Calculated properties

formula & space group & case & functional & largest on-site spin moment [μ_B] \\
\hline
monoclinic ZrVS4 & Pc, No. 7 & - & mBJ & 1.041 \\
trigonal BaSrMnSnO6 & P3m1, No. 156 & - & r²SCAN & 2.888 \\
trigonal ScVBr6 & P-31m, No. 162 & - & LDA & 1.761 \\
triclinic ordered Si0.5Ge1.5N2O & P1, No. 1 & neutral germanium monovacancy (V(Ge)) (site 3 of 3), 30-atom supercell & r²SCAN & 0.705 \\